indium monoarsenide (InAs), Sr atom occupying an In lattice site; DD-RSH-CAM; distance from the Sr atom to its nearest neighbour, As (charge +1): 2.94 Å; displacement of the Sr atom from the lattice site (charge +1): 1.30 Å; distance from the Sr atom to its nearest neighbour, As (charge 0): 2.87 Å; displacement of the Sr atom from the lattice site (charge 0): 1.08 Å; distance from the Sr atom to its nearest neighbour, As (charge -1): 2.89 Å; displacement of the Sr atom from the lattice site (charge -1): 0.96 Å